## SiH3Cl in Pmn21, no. 31
DFT-LDA results
remark: without LO-TO splitting
top zone-centre optical mode: 2179 cm⁻¹

## ScTaP2 in R-3m, no. 166
MACE-MPA-0 (machine-learned potential) results
remark: without LO-TO splitting
top zone-centre optical mode: 340 cm⁻¹